Simulation summary

1. In2MnS2Se2 (#8), Fe_Mn, 1/4 substitution: GGA-PBEsol density of states within about 0.4 eV of the Fermi energy 0.265 states/eV per atom, spin polarization P close to the Fermi level 39.70 %, total magnetization of the cell 0.658 μ_B, maximum local spin moment 3.880 μ_B